First-principles data

2H-Se2W (No. 194), oxygen-vacancy pair (O(Se)–V(W)), 2H polytype, at the measured lattice, charge -2, atom: O with 2 W at 1.95 to 1.97 Å, part of the defect
functional: r2SCAN ΔSCF
remark: such values missed their lab check; the ground state's spin is unsure
O 1s binding energy minus that of oxygen substituting for selenium in charge state 0: -1.74 eV
O 1s BE shift due to initial-state effects, relative to the O-on-Se defect at q = 0: -1.55 eV
O 1s XPS shift due to final-state effects (referenced to oxygen substituting for selenium in the 0 charge state): -0.19 eV